Simulation summary

| crystal | case | theory | remark | result |
|---|---|---|---|---|
| (0001)-oriented β-Si3N4 with surface concentrations of 6.0 × 10¹⁴ NH2/cm² and 6.0 × 10¹⁴ NH/cm² | surface N atom (bonded to 2 Si, and to In of the adsorbate; 1.5 Å below the adsorbate-free surface's top heavy atom) beside the adsorbed product of the step N-InMe2* + NH3 → N-InMe(NH2)* + CH4 (earlier: InMe3 binds at N-H and loses Me as CH4), surface concentration Γ = 0.67 nm⁻² | r2SCAN on r2SCAN+rVV10 geometries | the product may have lower forms | Bader charge on N in the ground state -2.13 e; Bader charge on core-ionised N, counting the hole's positive charge -1.63 e |
| (101)-oriented α-cristobalite SiO2 with a single-silanol surface concentration of 4.9 × 10¹⁴ cm⁻² | N atom (in C6H19GaN3; bonded to 2 C and Ga) of reacted Ga(NMe2)3 (turned into C6H19GaN3 (with H from the slab, on O)), surface concentration Γ = 0.61 nm⁻² | r2SCAN on r2SCAN+rVV10 geometries | other products may be lower | Bader charge on N in the ground state -1.31 e; Bader charge on core-ionised N, counting the hole's positive charge -1.19 e; number of electrons gained by the adsorbate on core-hole formation from Bader analysis, which overestimates the charge transfer 0.10 |
| wurtzite gallium(III) nitride | B-on-Ga substitution (BGa), charge 0, atom: N with 1 B at 1.66 Å and 3 Ga at 2.00 Å, 1.7 Å from the defect | r2SCAN meta-GGA | - | ground-state Bader charge of N -1.73 e; shift in the QTAIM atomic charge of N from its value in the defect-free crystal -0.12 e |
| wurtzite aluminum nitride | B–O defect pair (BAl–ON), charge +1, atom: N with 1 B at 1.53 Å and 3 Al at 1.96 to 1.98 Å, 1.5 Å from the defect | r2SCAN meta-GGA | - | ground-state Bader charge of N -2.34 e; shift in the QTAIM atomic charge of N from its value in the defect-free crystal 0.06 e |